formula & symmetry & case & experimental value & theory & remark & result \\
\hline
ordered In1.5Al0.5O3 & R3 & +1.2% biaxial strain in the (0001) plane & - & MACE-MPA-0 (machine-learned potential) & - & atomic volume 12.1 A^3/atom \\
Cu2HOI & Pnma & at 16 GPa & - & HSE06 & doubtful: the step to a band edge, which was taken from another method's bands, may not hold here & calculated smallest direct gap 1.719 eV \\
Ga5P4As & I-4m2 & on the lattice of In5P4As & GaP0.8As0.2 (alloy, F-43m): smallest direct gap 2.44 eV (polycrystal, 1e+17 carriers per cm³, 300 K, electroreflectance) & LAK & - & calculated smallest direct gap 0.206 eV \\
TiMoS4 & P-6m2 & +0.75% shear strain between [11-20] and [1-100] & - & GFN1-xTB (tight binding) & - & strain energy 0.136 meV per atom; τ_shear 0.336 GPa \\